single Sb atom adsorbed on Os(0001); r2SCAN+rVV10; shortest adatom–Os bond length at the global-minimum site 2.68 Å; perpendicular height over the clean surface's highest atom, in the most favorable site 2.14 Å; Bader charge at the lowest-energy site 0.31 e; absolute value of the Hirshfeld-projected spin moment on the adatom, most stable site 0.00 μB; E(hcp) − E(fcc) -0.078 eV